First-principles data

CeLa2Na3Te6 (C2/m) by r²SCAN+rVV10 → E above hull 0.0 meV atom⁻¹, cohesive energy 4.22 eV per atom, theoretical density 5.11 g/cm³, formation enthalpy with spin-orbit coupling -1.613 eV per atom
C14H22Cl4N2NiO10 (P-1) by r²SCAN+rVV10 → Ni–O nearest-neighbor distance 2.00 Å
La3GeSi (Pmmn) by r2SCAN meta-GGA → n(La 5d) per atom summed over filled states 2.2, centroid of the occupied La 5d PDOS (EF = 0) -1.59 eV, n(La 4f) per atom summed over filled states 0.1, centroid of the occupied La 4f PDOS (EF = 0) -1.24 eV, n(Ge 4s) per atom summed over filled states 1.3, centroid of the occupied Ge 4s PDOS (EF = 0) -8.21 eV
CsNbO(P2O7) (P21/c) by r2SCAN meta-GGA → effective hole mass parallel to a 5.1 m₀
Zn6Ce2Ge3 (P-62m) by r2SCAN meta-GGA → volume-specific absorption cross-section σ_abs/V of a small sphere in H₂O (400–700 nm) 9.0 μm²/μm³, volume-specific absorption cross-section σ_abs/V of a small sphere in H₂O (700–1350 nm) 2.6 μm²/μm³
Co2Te3Se (C2/m) by r²SCAN+rVV10 → absorptive part of the interband relative permittivity at 3 eV 9.0, absorptive part of the interband relative permittivity at 5 eV 6.2
NiCo3O8 (R-3m) by r²SCAN+U+rVV10 → formation energy per atom -0.77 eV per atom
Cu2NiHf3 (Cmmm) by r2SCAN meta-GGA → average QTAIM charge of Hf 1.33 e, average QTAIM charge of Ni -1.56 e, average QTAIM charge of Cu -1.21 e
Cr2BiCaO6 (Pmn21) by r²SCAN+U → Ca-3d N(EF) per eV per Ca atom 0.010, Bi-6s N(EF) per eV per Bi atom 0.011, Bi-6p N(EF) per eV per Bi atom 0.028, Cr-3d N(EF) per eV per Cr atom 0.40, O-2p N(EF) per eV per O atom 0.11
IrCs2O2F4 (C2/m) by r2SCAN meta-GGA → volume 18.8 Å^3/atom
GaRh5Mg2B2 (P4/mbm) by r2SCAN meta-GGA → absolute value of the nuclear quadrupole coupling constant of gallium 15.3 MHz, frequency of the uppermost Ga NQR line 7.66 MHz, zz component of the B electric-field-gradient tensor in its principal axis system 0.33 ×10²¹ V/m², asymmetry parameter η of the B EFG tensor 0.05, absolute value of the nuclear quadrupole coupling constant of boron 0.328 MHz, frequency of the uppermost B NQR line 0.164 MHz
Mg2Ni2Ga3 (C2/m) by r2SCAN meta-GGA → ρλ along the worst axis 21.9 ×10⁻¹⁶ Ω m²